Simulation summary

Within r²SCAN+D3(BJ), monoclinic ordered Hf0.5Zr0.5Se1.75Te0.25 in Pm, no. 6 (+0.75% strain applied along the [100] axis) is found to have a total energy per atom referenced to zero strain of 0.463 meV per atom and a uniaxial stress (tension positive) of 0.805 GPa.
tetragonal Ba2CuSi2O7 in P-421m, no. 113 (at 6 GPa) was studied in hybrid DFT (HSE06), where its maximum spin magnetic moment on a single atom equals 0.780 Bohr magnetons.